Computed values

Compound, Symmetry, System, lab value, Functional, Remark, Result
B1 N1, P-6m2, "free-standing 2D crystal, layer count 2", "B1 N1 (cubic, F-43m): electron affinity -0.3 eV", HSE06@PBE, doubtful, electron affinity 0.96 eV
normal spinel MgAl2O4, -, -, "formation enthalpy -549.5 kcal/mol (spinel, 298.15 K, activity-corrected Al-Mg melt equilibrium)", revPBE+D3, doubtful: it includes the strain energy of another functional's geometry, energy of formation -3.02 eV per atom